First-principles data

Calculations on an ordered monolayer of the phosphonic acid C7H9O3P (R-PO(OH)2 → RPO3H* + ½ H2, R = benzyl) on pristine (0001) facet of Co (4.76 molecules/nm², 2 per cell) with rev-vdW-DF2 (remark: not checked against measurements; uncertain by about 0.2 μB) yield a FM slab spin moment difference, coated minus uncoated of -0.1 μB per molecule. Calculations on the reaction NH2* → NH* + H* (decomposition of an adsorbed fragment; the group's H moves to a surface Si atom that is bonded to its site) at the two atoms of one dimer (Si-NH2 and bare Si) on otherwise H-passivated 3C-SiC(001)-2×1 (surface cell area 1.52 nm²) with HSE06-D3(BJ)//r2SCAN+rVV10 (remark: r2SCAN+rVV10 missed its lab check on barriers; the reference surface relaxed to a lower form) yield an activation barrier of 2.64 eV.